Computed values

crystal; case; method; remark; Hf-Br distance at the transition state (a bond that the reaction forms) [Å]; Br-H distance at the transition state (a bond that the reaction breaks) [Å]; lower bound on the transition state's imaginary frequency [cm-1]
bare amorphous HfO2; "etch step *HfBr3 + HBr(g) → *HfBr3-Br + H (on 1 O) (HBr splitting its H-Br bond; once the site has reacted with 3 HBr), 1.19 nm² cell"; r2SCAN+rVV10; "one patch of a glass that a learned potential made; the saddle covers only a later part of the step; the saddle may be that of another motion"; 3.99; 2.78; 26